Simulation summary

Task: estimate the r2SCAN meta-GGA result for interstitial F at the Σ11 (113)[1-10] symmetric tilt grain boundary in fluorite CoSi2 (solute coverage of 2.13 nm⁻²).
Answer: shortest F–Si interatomic distance 1.75 Å and segregation-induced normal expansion of the grain boundary, relative to the undecorated boundary 0.01 Å